| compound | symmetry | functional | occupation n_4p per Ga atom | centre of gravity of the occupied Ga 4p states with respect to the Fermi energy [eV] |
|---|---|---|---|---|
| tetragonal Cu4 Ga1 Zn3 | P4/mmm | r2SCAN meta-GGA | 3.3 | -4.14 |